r2SCAN meta-GGA gives CuIr2Te4 [Fd-3m, #227] a density of electronic states at ε_F of 0.59 per eV per atom.
r2SCAN meta-GGA gives ScPd4Au5 [P-1, #2] a calculated band gap in the presence of spin-orbit coupling of 0.00 eV.
r2SCAN meta-GGA predicts that Pd14CuGa [Amm2] has a magnitude of e²qQ/h at the Ga site of 10.8 MHz and a frequency of the uppermost Ga NQR line of 5.56 MHz.
r2SCAN meta-GGA predicts that SrPdAl [P4/nmm, #129] has a 11 component of the elastic stiffness tensor in Voigt notation of 70.6 GPa, a 12 component of the elastic stiffness tensor in Voigt notation of 29.6 GPa, a 13 component of the elastic stiffness tensor in Voigt notation of 31.5 GPa, a 33 component of the elastic stiffness tensor in Voigt notation of 30.6 GPa, a 44 component of the elastic stiffness tensor in Voigt notation of 24.3 GPa and a 66 component of the elastic stiffness tensor in Voigt notation of 7.8 GPa.
r2SCAN meta-GGA gives GdRh2In [P4/mmm, #123] a local magnetic moment on Gd of 7.02 μ_B and a local magnetic moment on Rh of -0.07 μ_B.
r2SCAN meta-GGA gives Zr2NiSi2 [C2/m, #12] a 4d-projected local density of states at the Fermi level per eV per zirconium atom of 1.03, a 3d-projected local density of states at the Fermi level per eV per nickel atom of 0.55 and a 3p-projected local density of states at the Fermi level per eV per silicon atom of 0.16.
r2SCAN meta-GGA predicts that Sc2MnGeC [P4/mmm, #123] has a magnetic moment of 0.00 μB/atom.
r2SCAN meta-GGA predicts that Pd8AgAs2 [Cm] has an average net Bader charge per Pd atom of -0.08 e, an average net Bader charge per Ag atom of 0.13 e and an average net Bader charge per As atom of 0.25 e.
r2SCAN meta-GGA gives Ca8Pt2Ge [Cm, #8] a 3d-projected local density of states at the Fermi level per eV per calcium atom of 0.37, a 5d-projected local density of states at the Fermi level per eV per platinum atom of 0.058, a 4s-projected local density of states at the Fermi level per eV per germanium atom of 0.025 and a 4p-projected local density of states at the Fermi level per eV per germanium atom of 0.42.
HSE06 hybrid DFT predicts that CsMnPO4 [Pna21, #33] has a largest unsigned sphere-projected magnetic moment among manganese sites of 4.06 μ_B.
r2SCAN+U+rVV10 gives Fe(BF4)2 [C2/m] a maximum spin moment within an atomic sphere of 3.49 μ_B.
r2SCAN meta-GGA gives Mg5GaSn6 [Cmmm] a nearest-neighbour Mg–Sn distance of 3.14 Å and a nearest-neighbour Ga–Sn distance of 3.17 Å.
r2SCAN meta-GGA gives AgTiS2 [R-3m, #166] a free-carrier plasma frequency of 3.65 eV, a √⟨v_F²⟩ of 4.79 ×10⁵ m/s, a λ × ρ_0 of 18.0 ×10⁻¹⁶ Ω m², a ħω_p,min of 3.62 eV, an ω_p,max of 3.70 eV and a product of bulk resistivity and mean free path (ρ_0λ) along the optimal axis of 17.0 ×10⁻¹⁶ Ω m².
r2SCAN meta-GGA predicts that BaMg9Ga3 [C2/m, #12] has a density of electronic states at ε_F of 0.35 per eV per atom.
r2SCAN+rVV10 gives Y3IrI3 [P21/m] a ρλ along the worst axis of 624 ×10⁻¹⁶ Ω m².
r2SCAN meta-GGA predicts that ScAg2In [Fm-3m] has an average atomic basin volume of scandium from Bader analysis of 11.8 Å^3, an average atomic basin volume of silver from Bader analysis of 21.9 Å^3 and an average atomic basin volume of indium from Bader analysis of 20.9 Å^3.
HSE06 hybrid DFT gives SrCrU2N5 [Immm] a calculated lowest direct bandgap of 1.69 eV.
r2SCAN+rVV10 predicts that ZnAl2TeSe3 [P1, #1] has a 24 component of the elastic stiffness tensor in Voigt notation of -5.3 GPa, a 25 component of the elastic stiffness tensor in Voigt notation of -0.2 GPa, a 26 component of the elastic stiffness tensor in Voigt notation of 2.5 GPa, a 34 component of the elastic stiffness tensor in Voigt notation of -4.7 GPa, a 35 component of the elastic stiffness tensor in Voigt notation of -3.9 GPa and a 36 component of the elastic stiffness tensor in Voigt notation of 0.1 GPa.
r2SCAN+rVV10 gives BaSrNiZn [R3m, #160] a reflection dip wavelength λ_dip of 460 nm and a R_min at the reflectivity dip of 51 %.
r2SCAN meta-GGA predicts that YbZnIn [P63/mmc, #194] has a 5d-projected local density of states at the Fermi level per eV per ytterbium atom of 0.50, a 4f-projected local density of states at the Fermi level per eV per ytterbium atom of 0.95, a 3d-projected local density of states at the Fermi level per eV per zinc atom of 0.011, a 5s-projected local density of states at the Fermi level per eV per indium atom of 0.015 and a 5p-projected local density of states at the Fermi level per eV per indium atom of 0.44.
r2SCAN meta-GGA predicts that La2Rh5Zn2Sn [P4/mbm, #127] has a density of electronic states at ε_F of 0.43 per eV per atom.
r2SCAN meta-GGA gives Ba3LaHf2O9 [P-3m1, #164] a 5d-projected local density of states at the Fermi level per eV per barium atom of 0.039, a 5d-projected local density of states at the Fermi level per eV per lanthanum atom of 0.019, a 4f-projected local density of states at the Fermi level per eV per lanthanum atom of 0.059, a 5d-projected local density of states at the Fermi level per eV per hafnium atom of 0.014 and a 2p-projected local density of states at the Fermi level per eV per oxygen atom of 0.96.
HSE06 hybrid DFT predicts that Cd2(BO3)F [Pnma, #62] has a calculated bandgap energy of 3.50 eV.
r2SCAN meta-GGA predicts that Sr2PtAuAl4 [Amm2] has a volume of 22.7 Å³/atom.